DFT results

| Formula | Symmetry | Functional | Bulk modulus [GPa] |
|---|---|---|---|
| Sc$_6$PSb$_5$ | C2/m | PET-MAD-S 1.6 (machine-learned potential) | 71 |
| MnFePtNi5 | Amm2 | DFT-r2SCAN | 202 |
| Ti$_3$MoCu$_2$ intermetallic | P$\bar{3}$m1 | EAM (force field) | 113 |
| Al$_7$P$_6$Sb | R3m | PET-OMat-S (machine-learned potential) | 75 |